{"compound": "[Al(C₅H₇O₂)(OH)(H₂O)₃]⁺ in aqueous solution", "system": "octahedral, singlet, ligand bound by 2 carbonyl O; ligand, in any protonation state: acetylacetonate", "method": "B3LYP-D4/C-PCM with no outer waters", "shortest bond length from Al to the ligand's carbonyl O [Å]": 1.866, "longest bond length from Al to the ligand's carbonyl O [Å]": 1.876, "Al–O(hydroxide) bond distance [Å]": 1.777, "shortest Al–Ow bond distance [Å]": 1.976, "maximum Al–O(water) bond length [Å]": 1.995}